First-principles data

## Cu2VO7As (No. 2)
r2SCAN+U+rVV10 results
largest local moment: 0.74 μB
saturation magnetisation μ_0M_s: 0.00 T
E(lowest non-FM order) − E(FM): -7 meV per magnetic atom

## Bi4Si3O12 (I-43d)
r2SCAN+rVV10 results
E_form: -2.23 eV atom⁻¹

## VMg5O6 (No. 12), neutral vanadium vacancy, under vanadium-rich conditions
r2SCAN+U results
E_form: 1.36 eV

## InCuSiSe4 (No. 82), (100) surface
r2SCAN+rVV10 results
surface formation energy: 0.55 J/m2

## PtPdMo3N (No. 198)
r2SCAN meta-GGA results
E_form: -0.33 eV atom⁻¹

## Co2FeGa (Fm-3m), (110) surface
r2SCAN meta-GGA results
remark: on (110), N next to Co and Fe, H to Co
energy barrier for NH3 dissociation from the molecularly adsorbed state (r²SCAN): 0.85 eV
dissociative adsorption barrier of gas-phase NH3 (r2SCAN): 0.18 eV
r2SCAN saddle-point energy for NH3 dissociation: 0.178 eV

## RuSb (No. 62), (011) surface
r2SCAN+rVV10 results
vacuum work function: 4.85 eV

## Pt2Pd2Fe (No. 12)
r2SCAN meta-GGA results
magnetic moment: 0.95 μ_B/atom